DFT results

We ran r2SCAN on a Pb substitutional on Au (PbAu) (site 2 of 3) in Au3ScO6 (space group P-1) (4.76% Pb doping) and found that its lattice parameter a is 4.373 angstrom, its lattice constant b is 5.836 angstrom, its c-axis lattice parameter is 5.769 angstrom, its doped-site bond distance d_avg, averaged over the 4 nearest neighbours is 2.206 angstrom and its atomic volume change ΔΩ/Ω_0 is 1.001 %.
When Ag2Pd4La (space group I4/mmm) is calculated with r2SCAN, the lattice parameter a is 6.851 angstrom and the c-axis lattice parameter is 5.440 angstrom.
When Zr6SiSb2 (space group P31m) is calculated with r2SCAN, the lattice parameter a is 7.562 angstrom and the c-axis lattice parameter is 3.951 angstrom.
When Li substituting for Zn (4-fold site) in Ba2MgZn3Si4 (space group P-4m2) (1 in 12) is calculated with r2SCAN, the lattice parameter a is 4.464 angstrom, the c-axis lattice parameter is 10.79 angstrom, the doped-site bond distance d_avg, averaged over the 4 nearest neighbours is 2.742 angstrom and the atomic volume change ΔΩ/Ω_0 is 0.673 %.
We ran HSE06 on Ru substituting for Ag in chalcopyrite AgAlS2 (space group I-42d) (1 in 10) and found that its lattice parameter a is 5.711 angstrom, its c-axis lattice parameter is 10.43 angstrom, its doped-site bond distance d_avg, averaged over the 4 nearest neighbours is 2.485 angstrom and its atomic volume change ΔΩ/Ω_0 is -0.632 %.
When FeCo5 (space group P-62m) is calculated with r2SCAN, the lattice parameter a is 4.277 angstrom and the c-axis lattice parameter is 4.087 angstrom.
When a Te substitutional on Sb (TeSb) (site 3 of 7) in Al3Ga2In2Sb7 (space group P1) (1/14 substitution) is calculated with r2SCAN, the lattice parameter a is 4.472 angstrom, the lattice constant b is 7.703 angstrom, the c-axis lattice parameter is 13.32 angstrom, the doped-site bond distance d_avg, averaged over the 4 nearest neighbours is 2.807 angstrom and the atomic volume change ΔΩ/Ω_0 is 1.354 %.
When Bi2Au2CaBa (space group C2/m) is calculated with r2SCAN, the lattice parameter a is 8.404 angstrom, the lattice constant b is 4.852 angstrom, the c-axis lattice parameter is 8.758 angstrom, the mass density is 9.200 g/cm^3, the avg. NN distance r_NN is 3.034 angstrom and the mean nearest-neighbour (NN) distance of bismuth for a coordination number of 3 is 2.822 angstrom.
We ran PBEsol on a film, in (100) orientation, of Mo2V5 (approx. thickness: 9 Å, orientation: {332} (parent cubic basis)) and found that its lattice parameter a is 4.200 angstrom, its lattice constant b is 5.055 angstrom, its avg. NN distance r_NN is 2.483 angstrom and its vertical height h between the lowest and highest atoms is 7.789 angstrom.
When a Cd substitutional on Ca (CdCa) in PtZnCaGe2 (space group I-4m2) (1/5 substitution) is calculated with r2SCAN, the lattice parameter a is 4.272 angstrom, the c-axis lattice parameter is 10.34 angstrom, the doped-site bond distance d_avg, averaged over the 16 nearest neighbours is 3.315 angstrom and the atomic volume change ΔΩ/Ω_0 is 1.201 %.
When ZnMg3Si2O8 (space group P-3m1) is calculated with r2SCAN, the lattice parameter a is 5.930 angstrom and the c-axis lattice parameter is 4.780 angstrom.
We ran r2SCAN on Al7Ag4 (space group C2/m) and found that its lattice parameter a is 18.78 angstrom, its lattice constant b is 2.893 angstrom, its c-axis lattice parameter is 6.787 angstrom, its mass density is 5.735 g/cm^3, its avg. NN distance r_NN is 2.752 angstrom and its β angle of the conventional unit cell is 103.1 °.
When PdPt4Fe5 (space group P4/mmm) is calculated with PBEsol, the lattice parameter a is 2.686 angstrom, the c-axis lattice parameter is 18.55 angstrom, the mass density is 14.47 g/cm^3, the avg. NN distance r_NN is 2.654 angstrom and the minimum atomic pair distance r_min is 2.650 angstrom.
We ran r2SCAN on Ni3Ta4 (space group Cmmm) and found that its lattice parameter a is 4.863 angstrom, its lattice constant b is 8.424 angstrom and its c-axis lattice parameter is 4.974 angstrom.
When B substituting for Ge in Zn2GeO4 (space group I41/amd) (1 in 4) is calculated with r2SCAN, the lattice parameter a is 5.814 angstrom, the c-axis lattice parameter is 8.225 angstrom, the doped-site bond distance d_avg, averaged over the 4 nearest neighbours is 1.538 angstrom and the atomic volume change ΔΩ/Ω_0 is -4.337 %.
We ran r2SCAN on AlAs (space group P42/mnm) and found that its lattice parameter a is 6.892 angstrom and its c-axis lattice parameter is 4.032 angstrom.